| Compound | Symmetry | Method | Result |
|---|---|---|---|
| Ba2FeScAsO3 | P4/nmm, #129 | DFT (r2SCAN) | per-atom electron population of the occupied As(4s) states 1.7; occupied As 4s band center relative to the valence band maximum -10.96 eV; per-atom electron population of the occupied As(4p) states 4.4; occupied As 4p band center relative to the valence band maximum -2.91 eV; per-atom electron population of the occupied O(2p) states 5.1; occupied O 2p band center relative to the valence band maximum -3.62 eV |
| ordered MgIn1.5Ga0.5 | Pmm2, #25 | DFT (r2SCAN) | per-atom electron population of the occupied Ga(4p) states 2.4; centroid of the occupied Ga 4p PDOS (EF = 0) -3.12 eV |